Computed values

## HfC2N4 (Pbcn, No. 60)
r2SCAN+rVV10 results
bulk modulus: 48 GPa

## chalcopyrite In0.5Ga0.5Sb
r2SCAN meta-GGA results
bulk modulus: 48 GPa

## ordered Zr3Ge0.0625Si0.9375 (P1, No. 1)
r2SCAN meta-GGA results
bulk modulus: 117 GPa

## VCu2KS4 (Ama2, No. 40)
r2SCAN meta-GGA results
bulk modulus: 26 GPa

## Zn17Th2 (R-3m, No. 166)
r2SCAN meta-GGA results
bulk modulus: 102 GPa

## BaCu2GeS4 (P3121)
r2SCAN meta-GGA results
bulk modulus: 63 GPa

## PbHgPd3Se2 (R-3m, No. 166)
r2SCAN meta-GGA results
bulk modulus: 62 GPa

## Al2MgSiN4 (I-42m, No. 121)
r2SCAN meta-GGA results
bulk modulus: 202 GPa

## Zr3Se (P42/n, No. 86)
r2SCAN meta-GGA results
bulk modulus: 121 GPa

## In2Sc6N (Fm-3m, No. 225)
DFT (PBEsol) results
bulk modulus: 81 GPa

## TaZn16Si15O48 (P1, No. 1)
r2SCAN meta-GGA results
bulk modulus: 83 GPa

## ScNd2Si2 (P4/mbm, No. 127)
r2SCAN meta-GGA results
bulk modulus: 79 GPa

## Sn8FeZn7Cu16S32 (I-4, No. 82)
r2SCAN meta-GGA results
bulk modulus: 77 GPa

## Ba(SCN)2 (C2/c)
r2SCAN+rVV10 results
bulk modulus: 21 GPa

## HfCdCl6 (P-31c, No. 163)
r2SCAN+rVV10 results
bulk modulus: 15 GPa

## IrFe (Pm-3m, No. 221)
r2SCAN meta-GGA results
bulk modulus: 256 GPa